Simulation summary

Formula & Method & Remark & Log10 of the compensating charge per cm³ \\
\hline
Nb-doped WS2 (10^20.6 cm⁻³) grown at 850 °C with an anion share of 0.85 & HSE06 defect energies with mass action & an upper limit & 12 \\